rhombohedral Hf3Co8Ga (R3m, rhombohedral) / r²SCAN / volumetric strain ΔV/V_0 due to filling with N: 4.6 % / average binding energy E_b of N inserted into the lattice voids: 0.52 eV / moles of N atoms taken up per mole of host formula units: 1 / ΔE vs. competing phases (N-filled host): 243 meV atom⁻¹ / magnitude of the volume change per added N atom: 7.32 Å^3
monoclinic Fe4AlGe (C2/m, monoclinic) / r²SCAN / volumetric strain ΔV/V_0 due to filling with N: 33.5 % / average binding energy E_b of N inserted into the lattice voids: -0.34 eV / ΔE vs. competing phases (N-filled host): 486 meV atom⁻¹